Relaxed structures from a DFT study of these cases:
- an O vacancy with added N near the interface of amorphous Al2O3 on β-Ga2O3(-201)
- an O vacancy near the interface of amorphous Al2O3 on β-Ga2O3(-201)

They can include metastable forms and reference structures, such as a clean host or a free molecule. Learned potentials proposed many of the starting structures, and made any amorphous part.

A periodic cell (Al48Ga60NO161, charge +2, net moment 1 μB), relaxed in r2SCAN:
270
Lattice="10.5862 0 0 0.3246 10.5813 0 0 0 25.3893" pbc="T T T"
Al 0.492 9.943 0.041
Ga 5.983 8.684 0.105
Ga 3.705 6.659 0.241
Ga 7.858 0.145 0.438
Ga 9.906 2.257 0.368
Ga 1.736 4.245 0.419
O 3.419 4.854 0.822
O 5.474 6.943 0.771
O 7.624 9.068 1.01
O 1.028 2.678 1.052
O 0.45 5.525 1.053
O 4.785 9.962 1.092
O 9.615 0.476 1.186
O 6.216 4.023 1.191
O 8.416 6.13 1.163
O 6.677 1.436 1.278
O 3.891 1.905 1.269
O 2.622 7.698 1.276
O 10.505 8.494 1.31
O 1.87 10.433 1.318
O 8.795 3.38 1.39
Ga 6.459 5.883 2.031
Ga 4.349 3.76 2.114
Ga 2.092 1.604 2.239
Ga 1.054 7.179 2.244
Ga 8.704 8.018 2.183
Ga 3.223 9.274 2.177
Ga 5.076 0.79 2.451
Ga 7.28 2.893 2.528
Ga 9.378 4.943 2.485
Ga 10.857 10.105 2.639
O 4.949 5.31 3.14
O 7.133 7.354 3.147
O 2.772 3.208 3.175
O 3.328 0.368 3.307
O 9.907 6.703 3.257
O 5.515 2.516 3.355
O 7.678 4.628 3.374
O 2.082 6.026 3.426
O 4.299 8.178 3.411
O 1.501 8.823 3.409
O 0.643 1.076 3.486
O 9.269 9.438 3.451
O 6.471 10.241 3.508
O 8.343 1.752 3.61
O 10.527 3.914 3.552
Ga 3.789 6.492 3.966
Ga 5.997 8.521 4.016
Ga 1.66 4.357 4.07
Ga 7.807 0.086 4.164
Ga 10.025 2.255 4.162
Ga 9.754 6.862 5.129
Ga 3.19 0.5 5.163
Ga 5.378 2.629 5.214
Ga 7.563 4.748 5.224
Ga 1.379 8.933 5.251
O 4.892 0.938 5.725
O 9.268 5.187 5.736
O 0.846 7.259 5.747
O 7.076 3.062 5.766
O 3.062 9.413 5.759
O 4.22 3.822 5.948
O 1.487 4.469 5.937
O 6.403 5.939 5.946
O 3.662 6.588 5.87
O 8.602 8.031 5.942
O 5.859 8.687 5.897
O 7.684 0.239 6.003
O 2.057 1.693 5.971
O 9.869 2.372 6.007
O 10.785 10.146 5.979
Ga 4.848 5.362 6.942
Ga 4.093 8.325 6.938
Ga 0.496 1.111 6.984
Ga 8.103 2.002 7.022
Ga 2.672 3.232 6.969
Ga 10.285 4.121 6.992
Ga 1.893 6.21 6.956
Ga 7.048 7.463 6.951
Ga 9.227 9.562 6.978
Ga 6.25 10.455 6.971
O 9.307 0.749 8.013
O 6.545 1.415 8.021
O 0.912 2.876 7.997
O 8.731 3.542 8.036
O 3.097 4.998 7.986
O 0.348 5.629 8.022
O 5.271 7.096 7.973
O 2.522 7.751 7.963
O 7.452 9.195 7.981
O 4.711 9.863 7.98
O 1.52 0.045 8.226
O 3.708 2.174 8.215
O 5.881 4.302 8.224
O 8.067 6.398 8.228
O 10.251 8.499 8.223
Ga 3.228 0.48 8.738
Ga 5.393 2.622 8.776
Ga 7.569 4.731 8.809
Ga 9.766 6.82 8.784
Ga 1.368 8.933 8.755
Ga 0.767 3.011 9.843
Ga 2.957 5.118 9.843
Ga 5.151 7.212 9.828
Ga 7.329 9.315 9.829
Ga 9.174 0.869 9.861
O 0.27 1.341 10.437
O 2.46 3.445 10.422
O 4.642 5.555 10.443
O 6.833 7.65 10.438
O 9.005 9.771 10.428
O 3.093 0.605 10.604
O 3.975 8.395 10.592
O 1.221 9.053 10.62
O 6.159 10.52 10.581
O 8.036 2.07 10.681
O 5.283 2.739 10.653
O 10.197 4.179 10.672
O 7.451 4.843 10.692
O 1.801 6.297 10.663
O 9.64 6.942 10.662
Ga 1.321 0.234 11.599
Ga 6.452 1.463 11.603
Ga 3.511 2.369 11.632
Ga 2.429 7.833 11.633
Ga 4.608 9.933 11.572
Ga 8.649 3.612 11.689
Ga 5.67 4.499 11.691
Ga 0.242 5.727 11.666
Ga 7.859 6.582 11.694
Ga 10.061 8.697 11.651
O 1.979 1.75 12.643
O 2.833 9.564 12.628
O 10.671 10.256 12.63
O 4.697 1.11 12.672
O 4.109 3.906 12.684
O 6.295 6.027 12.72
O 8.517 8.099 12.69
O 7.464 0.396 12.819
O 6.88 3.266 12.78
O 9.086 5.366 12.785
O 0.647 7.515 12.784
O 5.626 8.878 12.831
O 1.255 4.659 12.883
O 3.421 6.822 12.949
O 9.659 2.579 12.974
Ga 7.327 9.29 13.345
Ga 9.163 0.851 13.361
Ga 0.825 2.956 13.352
Ga 2.942 5.121 13.451
Ga 5.12 7.23 13.461
Al 4.604 1.073 14.447
Al 2.712 9.672 14.379
Al 6.502 3.254 14.499
Al 9.19 5.523 14.561
Al 0.515 7.67 14.586
O 4.354 10.066 14.925
O 6.195 1.581 14.98
O 1.264 0.222 15.122
O 0.194 6.019 15.148
O 8.91 0.809 15.169
O 1.025 2.887 15.213
O 5.481 4.523 15.211
O 2.102 8.225 15.172
O 7.222 9.319 15.222
O 3.619 2.275 15.326
O 2.852 5.078 15.263
O 5.278 7.313 15.33
N 8.987 3.831 15.388
O 7.939 6.517 15.358
O 9.902 8.715 15.45
O 7.774 3.39 15.744
Al 2.064 1.588 15.881
Al 6.311 5.975 15.947
Al 7.179 0.405 15.97
Al 3.985 3.901 16.14
Al 5.475 8.956 16.183
Al 10.334 10.37 16.231
Al 10.276 2.917 16.337
Al 8.389 8.086 16.329
Al 1.468 5.309 16.492
O 5.576 0.034 16.994
Al 2.267 8.384 16.969
O 10.571 1.41 17.183
O 0.149 4.286 17.331
O 3.892 9.031 17.28
O 8.623 10.449 17.293
O 2.686 4.263 17.443
O 1.491 6.866 17.403
O 6.754 8.083 17.355
O 0.953 9.524 17.449
O 2.581 1.025 17.516
O 6.718 5.372 17.554
O 5.022 3.498 17.683
O 9.295 7.185 17.685
Al 4.071 0.113 17.901
Al 1.037 0.473 18.288
Al 8.161 6.005 18.349
Al 6.663 3.745 18.559
Al 0.305 7.472 18.736
Al 3.791 4.163 18.767
Al 7.777 0.505 18.898
O 8.476 4.285 18.854
O 6.685 1.926 18.979
Al 10.235 4.202 19.007
Al 6.615 8.285 19.132
O 4.398 0.477 19.637
O 4.05 5.663 19.622
O 10.674 5.828 19.623
O 2.06 7.997 19.636
O 7.502 6.838 19.748
O 4.905 8.376 19.715
O 7.516 9.638 19.765
O 9.128 0.715 19.938
O 0.439 2.923 19.901
O 10.269 8.641 19.935
O 1.162 0.231 19.955
O 3.469 2.948 20.015
Al 5.209 2.098 20.149
Al 3.545 7.254 20.141
O 5.868 3.939 20.241
Al 1.932 3.085 20.849
Al 4.416 9.751 20.79
Al 10.521 1.307 20.936
Al 1.216 9.162 20.87
Al 9.056 9.625 20.925
Al 5.08 5.356 21.169
Al 0.341 5.853 21.366
Al 8.02 6.525 21.42
O 1.695 4.691 21.672
O 4.112 6.868 21.795
O 2.929 9.457 21.761
O 5.541 1.658 21.886
O 9.247 5.24 21.851
O 10.619 10.263 21.941
O 1.569 1.839 21.976
O 6.419 6.229 22.039
O 0.932 7.359 22.023
O 8.674 8.051 21.959
O 5.558 9.391 22.071
O 7.84 0.002 22.329
O 9.498 2.228 22.255
O 4.374 4.317 22.512
Al 6.184 0.139 22.731
Al 5.505 7.671 22.813
Al 5.595 3.108 22.948
Al 8.905 3.744 22.927
Al 2.757 4.785 23.114
Al 9.281 0.666 23.248
O 7.186 3.707 23.488
Al 3.13 9.436 23.56
Al 1.765 1.746 23.7
Al 8.658 8.289 23.715
Al 1.036 7.38 23.758
O 6.936 7.96 23.973
O 3.088 0.557 24.097
O 2.175 3.437 24.12
O 2.297 6.147 24.18
O 9.914 7.042 24.248
O 4.309 8.197 24.173
O 1.561 8.97 24.271
O 0.261 1.047 24.369
O 9.776 4.153 24.418
O 9.44 9.738 24.412
O 5.281 2.419 24.506
O 6.213 10.528 24.477
O 8.277 1.677 24.685
Al 4.497 0.931 25.203
Al 6.873 2.862 25.244
Al 9.623 5.663 25.31

A periodic cell (Al48Ga60NO161, net moment 1 μB), relaxed in r2SCAN:
270
Lattice="10.5862 0 0 0.3246 10.5813 0 0 0 25.3893" pbc="T T T"
Al 0.449 9.942 0.034
Ga 5.957 8.684 0.136
Ga 3.668 6.654 0.229
Ga 7.819 0.148 0.422
Ga 9.868 2.258 0.35
Ga 1.679 4.234 0.451
O 3.37 4.852 0.82
O 5.438 6.94 0.786
O 7.599 9.077 1.033
O 0.973 2.669 1.084
O 0.389 5.516 1.072
O 4.752 9.951 1.104
O 9.582 0.472 1.177
O 3.871 1.909 1.24
O 6.192 4.02 1.164
O 8.375 6.134 1.165
O 6.643 1.436 1.261
O 2.597 7.694 1.283
O 10.478 8.494 1.31
O 1.839 10.429 1.311
O 8.794 3.39 1.399
Ga 6.446 5.881 2.027
Ga 4.331 3.758 2.09
Ga 2.068 1.597 2.231
Ga 1.029 7.186 2.25
Ga 8.681 8.024 2.189
Ga 3.202 9.273 2.173
Ga 5.058 0.787 2.422
Ga 7.259 2.896 2.487
Ga 9.368 4.947 2.483
Ga 10.833 10.109 2.632
O 4.928 5.306 3.129
O 2.752 3.208 3.155
O 7.111 7.358 3.154
O 3.308 0.378 3.297
O 5.493 2.518 3.333
O 9.886 6.715 3.258
O 7.654 4.634 3.358
O 2.067 6.024 3.42
O 4.282 8.18 3.415
O 1.484 8.83 3.406
O 0.62 1.074 3.481
O 9.249 9.445 3.452
O 6.449 10.247 3.505
O 8.32 1.757 3.589
O 10.514 3.921 3.556
Ga 3.776 6.49 3.962
Ga 5.979 8.529 4.023
Ga 10.002 2.26 4.147
Ga 1.65 4.353 4.067
Ga 7.785 0.096 4.158
Ga 9.746 6.879 5.135
Ga 3.192 0.51 5.158
Ga 5.368 2.64 5.196
Ga 7.549 4.764 5.211
Ga 1.377 8.949 5.251
O 4.894 0.947 5.713
O 7.069 3.071 5.737
O 9.26 5.198 5.712
O 0.848 7.27 5.728
O 3.066 9.42 5.748
O 2.054 1.709 5.943
O 4.207 3.839 5.921
O 1.484 4.48 5.925
O 6.395 5.961 5.933
O 3.658 6.6 5.864
O 8.596 8.056 5.937
O 5.855 8.704 5.902
O 7.679 0.252 5.996
O 9.864 2.383 5.989
O 10.784 10.166 5.964
Ga 4.84 5.375 6.937
Ga 0.499 1.128 6.973
Ga 8.099 2.02 7.009
Ga 2.671 3.244 6.961
Ga 10.281 4.136 6.983
Ga 1.892 6.225 6.953
Ga 7.046 7.483 6.958
Ga 4.094 8.343 6.951
Ga 9.227 9.585 6.983
Ga 6.25 10.474 6.983
O 9.315 0.772 7.997
O 6.541 1.438 8.003
O 0.92 2.882 7.972
O 8.718 3.567 7.99
O 3.094 5.012 7.979
O 0.341 5.656 7.983
O 5.276 7.115 7.978
O 2.52 7.77 7.954
O 7.456 9.218 7.994
O 4.71 9.883 7.982
O 1.539 0.055 8.201
O 3.715 2.176 8.185
O 5.876 4.305 8.178
O 8.083 6.412 8.192
O 10.272 8.519 8.194
Ga 3.232 0.498 8.76
Ga 5.39 2.638 8.779
Ga 7.559 4.752 8.781
Ga 9.774 6.844 8.779
Ga 1.376 8.955 8.767
Ga 0.811 3.006 9.832
Ga 9.198 0.903 9.854
Ga 2.965 5.138 9.851
Ga 5.188 7.231 9.852
Ga 7.357 9.329 9.865
O 0.315 1.329 10.406
O 2.505 3.442 10.392
O 4.656 5.571 10.427
O 6.877 7.652 10.445
O 9.043 9.802 10.413
O 3.119 0.624 10.62
O 8.061 2.102 10.643
O 5.28 2.743 10.636
O 10.238 4.199 10.556
O 7.408 4.852 10.622
O 9.692 7.02 10.622
O 4.012 8.417 10.619
O 1.267 9.083 10.623
O 6.196 10.55 10.609
O 1.816 6.309 10.671
Ga 1.356 0.264 11.627
Ga 6.492 1.521 11.625
Ga 8.686 3.691 11.641
Ga 2.447 7.846 11.648
Ga 10.086 8.71 11.641
Ga 4.646 9.966 11.611
Ga 3.528 2.395 11.661
Ga 5.702 4.51 11.672
Ga 0.214 5.721 11.678
Ga 7.921 6.577 11.759
O 1.972 1.803 12.65
O 9.122 5.342 12.59
O 10.71 10.264 12.632
O 4.724 1.15 12.703
O 6.899 3.257 12.697
O 4.135 3.937 12.664
O 6.316 6.035 12.715
O 8.539 8.16 12.675
O 2.88 9.601 12.659
O 7.509 0.437 12.849
O 0.693 7.534 12.765
O 5.678 8.905 12.842
O 9.686 2.588 12.89
O 1.303 4.674 12.875
O 3.456 6.843 12.961
Ga 9.215 0.882 13.322
Ga 0.808 3.008 13.408
Ga 2.978 5.138 13.444
Ga 5.165 7.255 13.448
Ga 7.371 9.332 13.405
Al 2.801 9.719 14.42
Al 4.676 1.184 14.496
Al 6.862 3.36 14.469
Al 0.552 7.648 14.549
O 4.454 10.135 14.947
O 6.293 1.736 14.997
N 8.559 3.793 15.147
O 2.163 8.232 15.15
O 1.312 0.222 15.169
O 9.105 0.914 15.186
O 5.678 4.506 15.206
O 0.348 6.014 15.197
O 0.751 2.876 15.253
O 2.965 5.053 15.275
O 5.393 7.353 15.305
O 7.264 9.47 15.261
O 3.551 2.292 15.358
O 9.998 8.727 15.42
O 8.109 6.665 15.494
Al 9.363 5.402 15.649
Al 6.472 6.031 15.883
Al 1.9 1.696 16
Al 7.284 0.632 16.109
Al 9.636 2.529 16.132
Al 4.113 3.873 16.086
Al 5.574 9.034 16.169
Al 10.527 10.305 16.175
Al 1.522 5.243 16.455
Al 8.457 8.312 16.47
Al 2.361 8.332 16.941
O 5.654 0.122 17.071
O 0.096 1.359 17.147
O 7.976 2.189 17.106
O 10.367 4.405 17.092
O 8.725 10.164 17.241
O 3.965 9.045 17.26
O 2.63 4.152 17.446
O 6.99 5.207 17.373
O 1.606 6.801 17.415
O 6.75 8.093 17.384
O 1.052 9.447 17.473
O 2.609 1.029 17.554
O 5.098 3.531 17.669
O 9.345 7.132 17.726
Al 4.102 0.135 17.923
Al 6.984 3.38 18.103
Al 1.081 0.426 18.301
Al 8.174 5.956 18.435
Al 3.81 4.121 18.73
Al 0.378 7.432 18.735
Al 7.791 0.548 18.808
Al 10.221 4.15 18.877
O 8.47 4.254 19.01
Al 6.598 8.299 19.143
O 6.61 1.916 19.182
O 10.728 5.751 19.571
O 4.358 0.445 19.674
O 4.166 5.57 19.665
O 2.079 7.913 19.682
O 4.894 8.354 19.727
O 7.533 9.653 19.719
O 0.474 2.899 19.795
O 7.444 6.824 19.761
O 9.14 0.699 19.882
O 10.282 8.592 19.935
O 1.16 0.177 19.97
O 3.481 2.943 20.003
Al 3.592 7.18 20.132
Al 5.201 2.068 20.292
Al 1.924 3.084 20.806
Al 4.388 9.726 20.817
Al 10.514 1.285 20.901
Al 1.209 9.114 20.885
Al 9.039 9.62 20.877
O 5.804 3.724 20.977
Al 0.316 5.824 21.323
Al 5.018 5.301 21.354
Al 7.97 6.511 21.435
O 1.654 4.663 21.676
O 9.225 5.25 21.844
O 4.075 6.862 21.813
O 2.897 9.441 21.793
O 1.544 1.844 21.944
O 8.627 8.05 21.945
O 10.585 10.252 21.926
O 5.374 1.477 21.986
O 0.879 7.33 22.023
O 6.391 6.238 22.103
O 5.534 9.318 22.09
O 9.484 2.222 22.227
O 8.13 10.573 22.315
Al 6.147 0.073 22.754
Al 5.596 3.137 22.776
O 4.276 4.407 22.773
Al 5.466 7.648 22.844
Al 8.877 3.741 22.9
Al 9.245 0.659 23.221
Al 2.635 4.759 23.181
O 7.182 3.707 23.497
Al 3.088 9.415 23.581
Al 1.722 1.724 23.672
Al 8.613 8.291 23.7
Al 0.963 7.37 23.756
O 6.902 7.966 24.004
O 3.041 0.54 24.104
O 2.047 3.406 24.155
O 2.182 6.133 24.222
O 4.253 8.162 24.198
O 9.848 7.039 24.255
O 1.509 8.955 24.272
O 0.224 1.031 24.354
O 5.263 2.422 24.417
O 9.746 4.147 24.406
O 9.399 9.733 24.404
O 6.187 10.501 24.506
O 8.25 1.672 24.674
Al 4.479 0.975 25.15
Al 6.814 2.883 25.159
Al 9.57 5.65 25.306

A periodic cell (Al48Ga60NO161, charge -1), relaxed in r2SCAN:
270
Lattice="10.5862 0 0 0.3246 10.5813 0 0 0 25.3893" pbc="T T T"
Al 0.456 9.951 0.021
Ga 5.968 8.689 0.119
Ga 3.674 6.668 0.212
Ga 9.873 2.264 0.34
Ga 7.822 0.152 0.407
Ga 1.684 4.244 0.446
O 3.372 4.865 0.827
O 5.445 6.947 0.782
O 7.602 9.086 1.035
O 0.977 2.68 1.089
O 0.392 5.526 1.072
O 4.763 9.958 1.104
O 9.589 0.474 1.173
O 3.877 1.917 1.243
O 6.2 4.029 1.169
O 8.384 6.141 1.161
O 6.649 1.438 1.271
O 2.607 7.699 1.285
O 10.485 8.498 1.307
O 1.846 10.436 1.312
O 8.801 3.393 1.402
Ga 6.45 5.888 2.021
Ga 4.336 3.766 2.088
Ga 2.074 1.605 2.229
Ga 1.036 7.192 2.246
Ga 8.687 8.029 2.18
Ga 3.212 9.28 2.167
Ga 5.068 0.794 2.421
Ga 7.266 2.899 2.488
Ga 9.377 4.95 2.475
Ga 10.839 10.114 2.624
O 4.935 5.313 3.131
O 2.759 3.213 3.162
O 7.117 7.363 3.152
O 3.314 0.386 3.298
O 5.5 2.527 3.337
O 9.891 6.719 3.257
O 7.665 4.639 3.36
O 2.071 6.03 3.422
O 4.287 8.187 3.413
O 1.486 8.835 3.406
O 0.626 1.079 3.483
O 9.257 9.448 3.45
O 6.455 10.253 3.508
O 8.328 1.762 3.594
O 10.52 3.928 3.561
Ga 3.781 6.497 3.961
Ga 5.985 8.533 4.019
Ga 1.656 4.359 4.072
Ga 7.793 0.1 4.157
Ga 10.009 2.265 4.151
Ga 9.75 6.884 5.133
Ga 3.188 0.521 5.159
Ga 5.373 2.647 5.199
Ga 7.557 4.768 5.213
Ga 1.376 8.956 5.251
O 4.894 0.953 5.708
O 7.075 3.076 5.74
O 9.267 5.203 5.717
O 0.851 7.274 5.728
O 3.068 9.426 5.739
O 4.217 3.843 5.934
O 1.491 4.487 5.931
O 6.402 5.963 5.939
O 3.664 6.603 5.863
O 8.6 8.057 5.941
O 5.859 8.706 5.897
O 7.683 0.256 5.993
O 2.053 1.719 5.955
O 9.868 2.39 5.994
O 10.785 10.17 5.971
Ga 4.85 5.379 6.949
Ga 4.096 8.348 6.943
Ga 0.498 1.135 6.991
Ga 8.102 2.025 7.015
Ga 2.674 3.251 6.979
Ga 10.285 4.141 6.989
Ga 1.897 6.231 6.957
Ga 7.05 7.485 6.965
Ga 9.229 9.588 6.991
Ga 6.252 10.478 6.975
O 2.522 7.778 7.945
O 9.312 0.774 7.999
O 6.539 1.442 7.993
O 0.913 2.899 7.989
O 8.725 3.572 8
O 3.104 5.019 7.983
O 0.345 5.66 7.992
O 5.275 7.119 7.974
O 7.455 9.224 7.988
O 4.711 9.888 7.97
O 1.547 0.051 8.193
O 3.724 2.178 8.187
O 5.897 4.309 8.197
O 8.088 6.41 8.201
O 10.275 8.513 8.199
Ga 3.236 0.5 8.765
Ga 5.399 2.64 8.79
Ga 7.576 4.753 8.815
Ga 9.776 6.844 8.794
Ga 1.38 8.957 8.774
Ga 9.187 0.911 9.867
Ga 0.775 3.04 9.86
Ga 2.975 5.141 9.862
Ga 5.17 7.242 9.851
Ga 7.343 9.354 9.861
O 0.315 1.336 10.371
O 2.487 3.451 10.38
O 4.674 5.569 10.419
O 6.866 7.668 10.41
O 9.042 9.797 10.391
O 3.114 0.627 10.616
O 8.022 2.119 10.602
O 5.274 2.757 10.64
O 10.194 4.241 10.601
O 1.817 6.333 10.641
O 9.667 6.993 10.647
O 3.996 8.434 10.596
O 1.253 9.084 10.623
O 6.176 10.567 10.594
O 7.461 4.888 10.669
Ga 1.341 0.276 11.63
Ga 6.474 1.53 11.642
Ga 4.635 9.975 11.621
Ga 3.52 2.398 11.66
Ga 8.654 3.657 11.679
Ga 5.691 4.515 11.715
Ga 0.241 5.757 11.682
Ga 7.888 6.617 11.725
Ga 2.448 7.861 11.653
Ga 10.08 8.73 11.661
O 1.972 1.805 12.623
O 4.107 3.949 12.641
O 8.519 8.175 12.644
O 10.694 10.281 12.612
O 4.721 1.152 12.708
O 6.899 3.266 12.707
O 6.313 6.057 12.699
O 2.873 9.597 12.654
O 7.517 0.431 12.805
O 9.737 2.535 12.759
O 1.294 4.662 12.821
O 9.121 5.415 12.754
O 0.689 7.525 12.765
O 5.676 8.89 12.811
O 3.461 6.83 12.928
Ga 9.206 0.896 13.357
Ga 0.804 2.997 13.399
Ga 2.953 5.138 13.448
Ga 7.356 9.345 13.405
Ga 5.152 7.258 13.475
Al 2.8 9.703 14.428
Al 4.676 1.181 14.521
Al 6.913 3.346 14.542
Al 9.133 5.427 14.641
Al 0.568 7.608 14.586
O 4.457 10.118 14.933
O 6.298 1.713 15.003
O 1.304 0.208 15.134
O 0.21 5.953 15.111
O 2.18 8.201 15.143
O 9.07 0.908 15.178
O 0.777 2.884 15.214
N 8.531 3.819 15.164
O 5.618 4.49 15.177
O 2.869 5.024 15.247
O 7.248 9.471 15.237
O 8.019 6.693 15.311
O 5.345 7.335 15.314
O 3.531 2.277 15.351
O 10.003 8.716 15.372
Al 6.455 5.989 15.866
Al 1.862 1.675 15.993
Al 7.322 0.614 16.094
Al 4.065 3.876 16.082
Al 9.656 2.755 16.195
Al 5.573 9.018 16.172
Al 10.474 10.313 16.173
Al 1.376 5.148 16.443
Al 8.469 8.268 16.41
Al 2.349 8.292 16.946
O 5.652 0.097 17.073
O 0.11 1.345 17.105
O 7.962 2.047 17.23
O 10.574 4.146 17.213
O 8.76 10.106 17.198
O 6.762 8.087 17.342
O 3.952 9.027 17.26
O 2.699 4.198 17.425
O 6.851 5.255 17.415
O 1.52 6.774 17.354
O 2.608 1.011 17.54
O 1.042 9.423 17.454
O 5.101 3.459 17.657
O 9.315 7.162 17.696
Al 4.101 0.127 17.919
Al 6.964 3.371 18.077
Al 1.075 0.405 18.268
Al 8.166 5.946 18.33
Al 7.816 0.642 18.736
Al 3.847 4.119 18.715
Al 0.321 7.425 18.669
Al 10.228 4.125 18.912
O 8.47 4.258 18.933
Al 6.649 8.312 19.097
O 6.602 1.95 19.242
O 10.716 5.758 19.564
O 2.116 7.914 19.642
O 4.349 0.453 19.675
O 4.198 5.565 19.667
O 7.486 6.827 19.711
O 4.941 8.356 19.717
O 7.555 9.691 19.668
O 1.168 0.182 19.947
O 9.151 0.716 19.862
O 0.456 2.895 19.88
O 10.302 8.596 19.911
O 3.49 2.962 20.011
Al 3.628 7.184 20.097
Al 5.193 2.076 20.305
Al 1.939 3.086 20.82
Al 1.23 9.114 20.837
Al 9.046 9.646 20.814
Al 4.405 9.72 20.796
Al 10.527 1.294 20.88
O 5.804 3.734 21.015
Al 0.329 5.835 21.303
Al 5.031 5.315 21.352
Al 7.989 6.519 21.377
O 1.666 4.673 21.683
O 9.237 5.256 21.838
O 4.091 6.881 21.798
O 2.907 9.445 21.777
O 8.636 8.059 21.909
O 10.593 10.263 21.907
O 5.363 1.491 22.009
O 1.582 1.836 21.956
O 0.896 7.337 22.009
O 6.415 6.258 22.077
O 5.535 9.334 22.094
O 9.495 2.229 22.238
O 8.134 10.575 22.311
Al 6.153 0.087 22.745
Al 5.6 3.157 22.784
O 4.293 4.446 22.806
Al 5.484 7.656 22.82
Al 8.887 3.754 22.893
Al 9.26 0.657 23.195
Al 2.643 4.771 23.181
O 7.194 3.721 23.511
Al 3.102 9.421 23.558
Al 1.738 1.727 23.676
Al 0.972 7.383 23.736
Al 8.622 8.308 23.654
O 6.917 7.977 23.992
O 3.054 0.54 24.113
O 2.058 3.414 24.16
O 2.184 6.144 24.226
O 9.857 7.056 24.241
O 4.266 8.166 24.193
O 1.524 8.963 24.267
O 0.236 1.037 24.358
O 5.273 2.436 24.431
O 9.755 4.159 24.409
O 9.409 9.739 24.395
O 6.204 10.511 24.508
O 8.256 1.681 24.681
Al 4.491 0.983 25.149
Al 6.828 2.895 25.157
Al 9.578 5.67 25.294
